Calculated properties

beta-Ga2O3, gallium-site molybdenum, charge +2, spin 1/2, on the Ga site with 6 O at a mean 2.00 Å, about Cs symmetry, nucleus: Ga with 4 O at 1.82 to 1.91 Å, 3.52 Å from the atom with the most spin, mean of 2 alike | PBEsol on HSE06 geometries | e²qQ/h for ⁶⁹Ga 22.8 MHz | net spin within the atom's Voronoi cell 0.001 electrons